DFT results

[DFT (r2SCAN)] tetragonal ZrPd2Si2 [I4/mmm], silicon-site arsenic, substituted fraction x = 1/10: cell parameter a = 3.942 Å, unit cell dimension c = 10.26 Å, mean dopant–neighbour distance over the 5 closest atoms = 2.499 Å, lattice volume change on a per-atom basis = 0.887 %
[DFT (r2SCAN)] cubic Sr2CoTaO6 [Fm-3m], cobalt-site iridium, substituted fraction x = 1/4: cell parameter a = 7.928 Å, mean dopant–neighbour distance over the 6 closest atoms = 1.997 Å, lattice volume change on a per-atom basis = 6.414 %
[DFT (r2SCAN)] trigonal HfPtGe [P31m], platinum-site iridium, substituted fraction x = 1/9 (remark: doubtful: the cells may differ in a second way, such as a distortion that only some of them made, so their differences needn't come from the stated change): cell parameter a = 6.697 Å, mean dopant–neighbour distance over the 12 closest atoms = 2.863 Å
[DFT (r2SCAN)] Y3GeC [Pm-3m]: cell parameter a = 4.809 Å, density = 5.246 g/cc, avg. NN distance r_NN = 2.604 Å, mean bond length at the Ge site for 12-fold coordination = 3.401 Å
[DFT (r2SCAN)] rhombohedral barium titanate, titanium-site molybdenum, substituted fraction x = 1/7: cell parameter a = 5.665 Å, unit cell dimension c = 6.943 Å, mean dopant–neighbour distance over the 6 closest atoms = 1.982 Å, lattice volume change on a per-atom basis = -0.961 %
[DFT (r2SCAN)] hexagonal AuAl [P-6m2]: cell parameter a = 3.931 Å, unit cell dimension c = 2.783 Å
[DFT (r2SCAN)] rhombohedral TiGaF6 [R-3], titanium-site tin, substituted fraction x = 1/4: cell parameter a = 5.073 Å, unit cell dimension c = 13.96 Å, mean dopant–neighbour distance over the 6 closest atoms = 2.312 Å, lattice volume change on a per-atom basis = 4.357 %
[DFT (PBEsol)] monoclinic Cd3Zn2Te5 [Cm]: cell parameter a = 7.732 Å, b-axis lattice constant = 4.465 Å, unit cell dimension c = 18.52 Å
[DFT (r2SCAN)] HfGeO4 [I41/a], Co substituting for Ge, 1 in 8: cell parameter a = 4.863 Å, unit cell dimension c = 10.51 Å, mean dopant–neighbour distance over the 4 closest atoms = 1.811 Å, lattice volume change on a per-atom basis = 0.258 %
[DFT (r2SCAN)] monoclinic Pd3Cu2In [C2/m]: cell parameter a = 4.158 Å, b-axis lattice constant = 12.47 Å, unit cell dimension c = 6.735 Å
[DFT (r2SCAN)] orthorhombic YSc3Sb4 [Cmmm]: cell parameter a = 8.432 Å, b-axis lattice constant = 11.94 Å, unit cell dimension c = 4.227 Å
[r2SCAN+rVV10] monoclinic Sn5O6 [P21/c]: cell parameter a = 13.54 Å, b-axis lattice constant = 4.845 Å, unit cell dimension c = 5.772 Å, conventional-cell β = 91.94 deg